First-principles data

tetradymite-type Sb₂Te₂Se
functional: r²SCAN+rVV10
vacuum level difference across the freestanding monolayer: 0.00 eV